Simulation summary

Mo in place of one N atom 4.3 Å below the TiN(100) surface, structural relaxation displaces molybdenum from the site | RPBE on rescaled rev-vdW-DF2 geometries (remark: the same calculation in rev-vdW-DF2 missed its lab check on pure metals) | substitution energy (Mo taken from solid Mo, N returned to gaseous NH3 minus 3/2 H2) 9.02 eV
substitutional Al atom in the top layer of W(110) | BEEF-vdW on rescaled rev-vdW-DF2 geometries (remark: the same calculation in rev-vdW-DF2 missed its lab check on pure metals) | formation energy of substitutional Al on the W site (referenced to the elemental solids) -1.01 eV | energy change on moving the impurity to this site from an equivalent site 4.4 Å below the surface -1.09 eV
Pt in place of one Al atom 2.2 Å below the Al/Ir-terminated IrAl(110) surface | RPBE on rescaled rev-vdW-DF2 geometries (remark: the same calculation in rev-vdW-DF2 missed its lab check on pure metals) | formation energy of substitutional Pt on the Al site (referenced to the elemental solids) 3.01 eV | energy change on moving the impurity to this site from an equivalent site 4.4 Å below the surface -0.33 eV
Hf in place of one Mo atom 0.7 Å below the stepped Mo(321) surface | r2SCAN+rVV10 on rescaled rev-vdW-DF2 geometries (remark: the same calculation in rev-vdW-DF2 missed its lab check on pure metals) | formation energy of substitutional Hf on the Mo site (referenced to the elemental solids) -1.03 eV | energy change on moving the impurity to this site from an equivalent site 4.0 Å below the surface -0.57 eV
F in place of one Ti atom 1.3 Å below the Si-terminated C49-TiSi2(021) surface, axes a < c < b, F relaxes off the site | BEEF-vdW on rescaled rev-vdW-DF2 geometries (remark: the same calculation in rev-vdW-DF2 missed its lab check on pure metals; the real surface would probably be partly covered by its own adatoms; a host atom moved far off its site; metastable, as the impurity lies lower away from the site) | incorporation energy of F in place of Ti (F supplied by gaseous HF minus ½ H2, displaced atom going to crystalline Ti) 2.33 eV | energy change on moving the impurity to this site from an equivalent site 4.5 Å below the surface -1.94 eV
W-for-Ta substitution in amorphous Ta50Si20N30, mean value over the sites sampled | RPBE on r2SCAN geometries (remark: not checked against measurements; a learned potential made the glass) | E_sub (vs. bulk W and bulk Ta) 1.02 eV
In replacing one Si atom in the outermost atomic layer of the Si-terminated (112) surface of tetragonal WSi2 | BEEF-vdW on rescaled rev-vdW-DF2 geometries (remark: the same calculation in rev-vdW-DF2 missed its lab check on pure metals) | substitution energy of In for Si (In referenced to gas-phase InH3 minus 3/2 H2, Si to solid Si) -2.20 eV | energy change on moving the impurity to this site from an equivalent site 4.4 Å below the surface -2.78 eV
substitutional Cl at the Si site 5.1 Å below the Si/Ti-terminated Ti5Si3(0001) surface | r2SCAN+rVV10 on rescaled rev-vdW-DF2 geometries (remark: the same calculation in rev-vdW-DF2 missed its lab check on pure metals; the slab may have a lower magnetic state) | incorporation energy of Cl in place of Si (Cl supplied by gaseous HCl minus ½ H2, displaced atom going to crystalline Si) 2.24 eV
substitutional Pt at the Co site 0.1 Å below the Co/Si-terminated CoSi(100) surface | RPBE on rescaled rev-vdW-DF2 geometries (remark: the same calculation in rev-vdW-DF2 missed its lab check on pure metals; the clean slab may be magnetic) | Pt-for-Co substitutional energy E_subst (reference states: pure solid Pt, pure ferromagnetic solid Co) -0.78 eV
substitutional Mo at the Al site 2.5 Å below the Al/Sc-terminated Al3Sc(111) surface | r2SCAN+rVV10 on rescaled rev-vdW-DF2 geometries (remark: the same calculation in rev-vdW-DF2 missed its lab check on pure metals) | formation energy of substitutional Mo on the Al site (referenced to the elemental solids) 1.02 eV | energy change on moving the impurity to this site from an equivalent site 4.9 Å below the surface -0.09 eV
one boron atom incorporated on the silicon sublattice of NiSi at 5.0 Å below the Ni/Si-terminated (010) face, cell edges b₀ < a₀ < c₀ | r2SCAN+rVV10 on rescaled rev-vdW-DF2 geometries (remark: the same calculation in rev-vdW-DF2 missed its lab check on pure metals) | substitution energy of B for Si (B referenced to gas-phase BH3 minus 3/2 H2, Si to solid Si) 0.20 eV
Ag substituting for one Rh atom at a depth of 1.8 Å in Rh(100) | r2SCAN+rVV10 on rescaled rev-vdW-DF2 geometries (remark: the same calculation in rev-vdW-DF2 missed its lab check on pure metals) | formation energy of substitutional Ag on the Rh site (referenced to the elemental solids) 1.24 eV | energy change on moving the impurity to this site from an equivalent site 3.7 Å below the surface 0.12 eV
substitutional Pt at the Al site 4.2 Å below the Al/Ni-terminated NiAl(110) surface | rev-vdW-DF2 (remark: this method missed its lab check on pure metals) | formation energy of substitutional Pt on the Al site (referenced to the elemental solids) 0.62 eV
substitutional Ga on one Al site 5.8 Å below the Al-terminated RuAl(100) surface | BEEF-vdW on rescaled rev-vdW-DF2 geometries (remark: the same calculation in rev-vdW-DF2 missed its lab check on pure metals) | substitution energy of Ga for Al (Ga referenced to gas-phase GaH3 minus 3/2 H2, Al to solid Al) -0.59 eV
Al substituting for one Pd atom at a depth of 1.9 Å in Pd(100) | r2SCAN+rVV10 on rescaled rev-vdW-DF2 geometries (remark: the same calculation in rev-vdW-DF2 missed its lab check on pure metals) | formation energy of substitutional Al on the Pd site (referenced to the elemental solids) -3.02 eV | energy change on moving the impurity to this site from an equivalent site 3.9 Å below the surface -0.11 eV
substitutional Sb atom in the top layer of Ir(100) | RPBE on rescaled rev-vdW-DF2 geometries (remark: the same calculation in rev-vdW-DF2 missed its lab check on pure metals; the real surface reconstructs, unlike this one) | substitution energy of Sb for Ir (Sb referenced to gas-phase SbH3 minus 3/2 H2, Ir to solid Ir) -2.49 eV | energy change on moving the impurity to this site from an equivalent site 3.8 Å below the surface -2.80 eV
Cu_Al defect in the topmost plane of the Al-terminated (110) surface of Al3Ta | rev-vdW-DF2 (remark: this method missed its lab check on pure metals) | formation energy of substitutional Cu on the Al site (referenced to the elemental solids) 0.49 eV | energy change on moving the impurity to this site from an equivalent site 5.3 Å below the surface 0.00 eV
F in place of one Cu atom 3.5 Å below the Al-terminated θ-CuAl2(001) surface, F relaxes off the site | RPBE on rescaled rev-vdW-DF2 geometries (remark: the same calculation in rev-vdW-DF2 missed its lab check on pure metals) | incorporation energy of F in place of Cu (F supplied by gaseous HF minus ½ H2, displaced atom going to crystalline Cu) 1.15 eV
Ga in place of one Nb atom 1.2 Å below the Si-terminated NbSi2(10-12) surface | rev-vdW-DF2 (remark: this method missed its lab check on pure metals) | substitution energy of Ga for Nb (Ga referenced to gas-phase GaH3 minus 3/2 H2, Nb to solid Nb) 0.18 eV | energy change on moving the impurity to this site from an equivalent site 4.1 Å below the surface -2.17 eV
Ga-for-Ta substitution in amorphous Ta36Si14N50, mean value over the sites sampled | RPBE on r2SCAN geometries (remark: not checked against measurements; a learned potential made the glass; only 1 site gave a value) | E_sub (vs. bulk Ga and bulk Ta) 1.33 eV
C in place of one Si atom 3.2 Å below the Si-terminated Mo3Si(110) surface, C relaxes off the site | RPBE on rescaled rev-vdW-DF2 geometries (remark: the same calculation in rev-vdW-DF2 missed its lab check on pure metals) | substitutional incorporation energy (C supplied by gaseous CH4 minus 2 H2, displaced Si going to crystalline Si) 5.16 eV
In in place of one Si atom 0.5 Å below the Si-terminated tetragonal MoSi2(112) surface | rev-vdW-DF2 (remark: this method missed its lab check on pure metals) | substitution energy of In for Si (In referenced to gas-phase InH3 minus 3/2 H2, Si to solid Si) -1.84 eV | energy change on moving the impurity to this site from an equivalent site 4.4 Å below the surface -1.90 eV
S-substituted CoAl(110) (one Al replaced in the terminating Al/Co plane) | BEEF-vdW on rescaled rev-vdW-DF2 geometries (remark: the same calculation in rev-vdW-DF2 missed its lab check on pure metals) | E_f(S_Al) referenced to H2S(g) − H2(g) and solid Al 0.41 eV | energy change on moving the impurity to this site from an equivalent site 4.1 Å below the surface -2.22 eV
Ti substituting for one Cu atom at a depth of 2.1 Å in Cu(111) | RPBE on rescaled rev-vdW-DF2 geometries (remark: the same calculation in rev-vdW-DF2 missed its lab check on pure metals) | formation energy of substitutional Ti on the Cu site (referenced to the elemental solids) 0.21 eV | energy change on moving the impurity to this site from an equivalent site 4.1 Å below the surface 0.04 eV